DFT results

r2SCAN+U+rVV10 run on WCl4 (tungsten chloride) (C2/m) finished: volume = 24.6 Å³/atom
B3LYP run on half-Heusler ZrNiSn finished: isotropic shear modulus = 73.8 GPa, isotropic Young's modulus = 184 GPa, isotropic Poisson's ratio = 0.248, elastic constant C11 = 229 GPa, elastic constant C12 = 68.0 GPa, elastic constant C13 = 68.0 GPa; vs observed: shear modulus = 75.1 GPa (half-Heusler, isotropic polycrystal, printed as c44, RUS), Young's modulus = 214 GPa (half-Heusler, polycrystal, RUS), Poisson's ratio = 0.262 (half-Heusler, polycrystal, PECS sintered)
RPA run on antifluorite K2O (Fm-3m), on the r2SCAN structure finished: formation energy = -1.20 eV/atom; vs observed: formation enthalpy = -86 kcal/mol (298 K)
RPA run on InI (indium iodide) (Cmcm), after r2SCAN+rVV10 structural relaxation finished: formation energy = -0.56 eV/atom; vs observed: formation enthalpy = -116.3 kJ/mol (298 K)